Computed values

MoO2Cl2 adsorbed on Mo(321) already carrying 12.6 NH adsorbates per square nanometre, A = 1.11 nm²
functional: optB88-vdW//rev-vdW-DF2
remark: the same calculation in rev-vdW-DF2 missed its lab check on clean surfaces; a bond is so stretched that an adsorbate may be little more than its pieces; it may split as it lands; an adsorbed state may be short-lived
change in adsorbate binding energy from the clean surface (positive = weakened, negative = strengthened): 2.59 eV

chd adsorbed on Ru(0001) precovered with 1.3 dmbd per nm², 1.59 nm² cell, chd: 1,3-cyclohexadiene, dmbd: 2,3-dimethylbutadiene
functional: rev-vdW-DF2
remark: this method missed its lab check on clean surfaces; the clean surface's cell may differ in width
change in adsorbate binding energy from the clean surface (positive = weakened, negative = strengthened): 0.34 eV